[r2SCAN on HSE06 geometries] Si, Sc_i, charge 0, spin 3/2, about Td symmetry, nucleus: Si with 4 Si at 2.35 to 2.36 Å, 5.96 Å from the atom with the most spin, mean of 12 alike (remark: the ground state is unsure; sensitive to the k-mesh; the isotropic part lacks core polarization): isotropic HFCC of ²⁹Si = -5.78 MHz, anisotropic ²⁹Si hyperfine constant b (A∥ = a + 2b) = -0.21 MHz